crystal; symmetry; theory; remark; ΔE_f [eV per atom]
trigonal MgCd2Zn5Se8; P3m1, No. 156; DFT-PBE; -; -0.74
hexagonal TaReS2Te2; P-6m2, No. 187; PET-OMat-S (machine-learned potential); doubtful: it includes the strain energy of another functional's geometry; -0.19
NbReS2Se2; P3m1; PBE+D3(BJ); -; -0.65
orthorhombic WMoCo5Ir; Amm2, No. 38; DFT-PBEsol; -; -0.15
monoclinic Ta2NbVO10; Pm, No. 6; DFT-PBEsol; doubtful: it includes the strain energy of another functional's geometry; -2.71
trigonal CaGaAl2As; P3m1, No. 156; DFT-PBE; -; -0.38
Rb2AuGaBr6; Fm-3m; DFT-PBEsol; -; -1.14
trigonal Pb4Si3C; P3m1, No. 156; SevenNet-l3i5 (machine-learned potential); -; 0.78
hexagonal ordered Nb0.5Ta0.5N; P-6m2, No. 187; DFT-PBEsol; doubtful: it includes the strain energy of another functional's geometry; -1.34
orthorhombic Ga2NAs; Pmn2_1, No. 31; DFT-PBEsol; -; -0.25
rhombohedral IrCu2Al; R3m, No. 160; DFT-PBEsol; -; -0.23
orthorhombic Mn3Fe5; Cmm2, No. 35; MACE-MPA-0 (machine-learned potential); -; 0.03